Within MACE-MPA-0 (machine-learned potential), P on the Ge site in Si<sub>2</sub>CGe in P3m1, trigonal (1 of 9 replaced) (remark: doubtful: it relaxed to a cell whose proportions differ from the given one's by over 8%) is found to have a substitution energy of -0.8 eV.
A (110) slab of Ni<sub>2</sub>HgSi (≈8-Å-thick layer, indices in the ordered crystal's lattice basis) was studied in PBE, where its work function equals 4.6 eV.